Simulation summary

crystal & space group & system & method & G [GPa] & Young's modulus [GPa] \\
\hline
Rh2Sb & #62 & - & DFT (PBE) & 50.6 & 138 \\
Ga8ReNb & #221 & - & r2SCAN meta-GGA & 65 & 159 \\
Nb3Gd2N5 & #194 & - & r2SCAN meta-GGA & 162 & 402 \\
ULiF6 & #148 & - & r2SCAN+rVV10 & 21 & 48 \\
WMoPt2 & Pmm2 & - & r2SCAN meta-GGA & 155 & 399 \\
rock salt lutetium monosulfide & #225 & - & DFT (PBE) & 42 & 112 \\
Ca2SiB7 & Cmmm & - & r2SCAN meta-GGA & 97 & 234 \\
YbScS2 & R-3m & - & r2SCAN meta-GGA & 63.2 & 153 \\
HfCo4Ge2 & P42/mnm & no spin & DFT (PBE) & 74 & 197 \\
In3Pd4Sc & #123 & spin-unpolarized & DFT (PBE) & 33 & 91 \\
LaAsS & #62 & - & r2SCAN meta-GGA & 47.8 & 119 \\
Rh5GdH4 & #1 & - & r2SCAN meta-GGA & 53 & 144 \\
Ta3LuB8 & #191 & - & r2SCAN meta-GGA & 226 & 535 \\
Li2MgSn & F-43m & - & r2SCAN meta-GGA & 31 & 73 \\
half-Heusler BiRhZr & - & - & r2SCAN meta-GGA & 57 & 150 \\
CoReP & #62 & - & r2SCAN meta-GGA & 136 & 353 \\
Zn4Cu2PtRh & #139 & - & r2SCAN meta-GGA & 48.7 & 133 \\
Ga3Ti2 & #83 & - & DFT (PBE) & 69.6 & 172 \\
MgCu4Sn-type Ni4MgLa & - & - & r2SCAN meta-GGA & 48 & 127 \\
PtIrThB & #153 & - & r2SCAN meta-GGA & 38 & 105 \\
A15 AuTa3 & #223 & - & DFT (PBE) & 63 & 170 \\
Fe3ReB2 & #191 & - & DFT (PBE) & 174 & 439 \\
Pt3B2 & #155 & - & r2SCAN meta-GGA & 41 & 115 \\
BePtSc & #194 & - & r2SCAN meta-GGA & 29 & 80 \\
NiMgSi2 & #63 & - & r2SCAN meta-GGA & 56 & 143 \\
barium aluminum tantalate (Ba2AlTaO6) & #225 & - & DFT (PBE) & 93.1 & 234 \\
ThAc2O4Br2 & #164 & - & r2SCAN+rVV10 & 21 & 55 \\
Zn3Ir & #194 & - & r2SCAN meta-GGA & 48 & 130 \\
SnTi6BAs & #174 & spin-unpolarized & r2SCAN meta-GGA & 93 & 229 \\
MoTi5Sb2 & #115 & - & r2SCAN meta-GGA & 52 & 138 \\
AlCrGe & #43 & - & r2SCAN meta-GGA & 68 & 161 \\
BiSr3O3Cl3 & #62 & - & r2SCAN+rVV10 & 18 & 47 \\